According to PET-MAD-S 1.6 (machine-learned potential), monoclinic IrCS<sub>4</sub> (space group P2<sub>1</sub>/c) (+1.5% [100] uniaxial strain, lateral dimensions fixed) has an energy relative to the unstrained cell of 1.716 meV/atom and a uniaxial stress, positive in tension of 1.994 GPa.

According to PBEsol, hexagonal TaVN<sub>2</sub> (space group P-6) (ε_[1-100] = +0.75%, uniaxial) has an energy relative to the unstrained cell of 0.633 meV/atom and a uniaxial stress, positive in tension of 2.947 GPa.

According to PBEsol, rhombohedral In<sub>4</sub>GaP<sub>3</sub>As<sub>2</sub> (space group R3m) (+1.2% (0001) biaxial strain) has an energy relative to the unstrained cell of 2.700 meV/atom and a mean in-plane stress, positive in tension of 1.463 GPa.

According to PET-OMat-S (machine-learned potential), Cu6In3Al2GaO12 (space group P-31m) (+2% biaxial strain in the (0001) plane) has an energy relative to the unstrained cell of 6.201 meV/atom and a mean in-plane stress, positive in tension of 3.901 GPa.

At the MACE-MPA-0 (machine-learned potential) level, monoclinic Al<sub>8</sub>As<sub>7</sub>Sb (space group Pm) (+2.4% [010] uniaxial strain, lateral dimensions fixed) shows an energy relative to the unstrained cell of 5.035 meV/atom and a uniaxial stress, positive in tension of 2.735 GPa.

According to PET-OMAD-S (machine-learned potential), zinc-blende SiGe (space group F-43m) (-2.25% biaxial strain in the (001) plane, other dimensions held) has an energy relative to the unstrained cell of 12.40 meV/atom and a mean in-plane stress, positive in tension of -4.381 GPa.

According to PBE+SOC, tetragonal Sn<sub>3</sub>PbSe<sub>2</sub>Te<sub>2</sub> (space group I4/mmm) (-1.5% (001) biaxial strain) has an energy relative to the unstrained cell of 5.675 meV/atom and a mean in-plane stress, positive in tension of -2.033 GPa.

According to LDA, monoclinic WGeSi (space group Cm) (ε_[010] = +2%, uniaxial) has an energy relative to the unstrained cell of 7.038 meV/atom and a uniaxial stress, positive in tension of 8.222 GPa.

At the PBEsol level, spinel MgRh<sub>2</sub>O<sub>4</sub> (-3% [001] uniaxial strain, lateral dimensions fixed) shows an energy relative to the unstrained cell of 7.743 meV/atom and a uniaxial stress, positive in tension of -6.963 GPa.

At the PBEsol level, orthorhombic HfSnO<sub>4</sub> (space group Cmmm) (+1% (001) biaxial strain) shows an energy relative to the unstrained cell of 2.490 meV/atom and a mean in-plane stress, positive in tension of 3.153 GPa.

At the PET-OMat-S (machine-learned potential) level, In2Ga5As2Sb5 (space group Cm) (-1% biaxial strain in the (100) plane) shows an energy relative to the unstrained cell of 1.724 meV/atom and a mean in-plane stress, positive in tension of -0.928 GPa.

According to PBE, hcp Ag (space group P63/mmc) (-3.6% biaxial strain in the (0001) plane) (remark: doubtful) has an energy relative to the unstrained cell of 28.97 meV/atom.